| Crystal | Symmetry | Method | Average electronic part of the relative permittivity | Polarization-averaged long-wavelength refractive index |
|---|---|---|---|---|
| Cs₂KLa₃Te₅Se | No. 1 | PBEsol | 6.206 | 2.491 |